Compound, System, Theory, Remark, Result
clean Si(100) with a buckled-dimer p(2×2) reconstruction, "reaction ZrCp(NMe2)3 → Zr(C5H5)(NMe2)2* + NMe2* (dissociative adsorption), 1.18 nm² supercell", HSE06-D3(BJ)//r2SCAN+rVV10, not checked against measurements, "adsorption energy before reaction (negative if bound) -3.84 eV; reaction energy (from the separated reactants to the product) -4.32 eV; reaction energy (from the separated reactants to the product, at the best site found) -5.35 eV"
clean AlAs(110), "reaction H2S(g) → SH* + H* (dissociative adsorption; SH goes to the Al atom and H to the As atom) at two bonded surface atoms (bare Al and bare As), 1.36 nm² cell", r2SCAN+rVV10, not checked against measurements, adsorption energy before reaction (negative if bound) -1.10 eV; reaction energy (from the separated reactants to the product) -1.29 eV
β-ZrF4 (-111) surface, "ligand transfer F* + SiCl3(CH3) → Cl* + SiFCl2(CH3), which hands Cl to a top Zr atom (originally bonded to 6 F), 1.80 nm² surface cell", HSE06-D3(BJ)//r2SCAN+rVV10, not checked against measurements, "adsorption energy before reaction (negative if bound) -0.64 eV; reaction energy (from the separated reactants to the separated products) -0.22 eV; reaction energy (from the separated reactants to the adsorbed products, before desorption) -0.89 eV; desorption energy of the gaseous product 0.67 eV"
"Ta-terminated θ-TaN(0001) slab, bare", "etch step CF4(g) → CF3 (on 3 Ta) + F (on 3 Ta) (CF4 breaking its C-F bond), 0.89 nm² surface cell", r2SCAN+rVV10, "not checked against measurements; its electronic state is in doubt; the surface is metastable, as it has a lower form", adsorption energy before reaction (negative if bound) -0.20 eV; reaction energy (from the separated reactants to the product) -3.35 eV
amorphous-state GaF3, "ligand transfer F* + TiCl4 → Cl* + TiFCl3, which hands Cl to a top Ga atom (originally bonded to 5 F), 1.39 nm² surface cell", RPBE//r2SCAN+rVV10, not checked against measurements; a ligand has nearly transferred in the adsorbed state; one site of one small amorphous model, adsorption energy before reaction (negative if bound) 0.23 eV
amorphous SiO2 containing 1.4 free OH per nm², "ligand transfer O* + Hacnac → O-H* + acnac* (acnac = 4-iminopent-2-en-2-olate), which hands acnac to a top Si atom (originally bonded to 4 O), 1.45 nm² surface cell", RPBE//r2SCAN+rVV10, "not checked against measurements; another Si also takes a fifth neighbour, which the equation doesn't show; one patch of a glass that a learned potential made; the site is in a strained three-membered ring; the surface is metastable, as it has a lower form", adsorption energy before reaction (negative if bound) -0.90 eV; reaction energy (from the separated reactants to the product) 0.26 eV
clean AlN(10-10), "reaction AsH3(g) → AsH2* + H* (dissociative adsorption; AsH2 goes to the Al atom and H to the N atom) at two bonded surface atoms (bare Al and bare N), 1.23 nm² cell", HSE06-D3(BJ)//r2SCAN+rVV10, not checked against measurements, adsorption energy before reaction (negative if bound) -1.15 eV; reaction energy (from the separated reactants to the product) -2.47 eV
β-Si3N4(0001) with 6.0 NH2 and 6.0 NH per nm², "reaction N-H* + GeMe4 → N-GeMe3* + CH4 (first ligand exchange), 1.50 nm² cell", rev-vdW-DF2//r2SCAN+rVV10, not checked against measurements, "adsorption energy before reaction (negative if bound) -0.38 eV; reaction energy (from the separated reactants to the separated products) -0.54 eV; reaction energy (from the separated reactants to the adsorbed products, before desorption) -0.67 eV; desorption energy of the gaseous product 0.14 eV"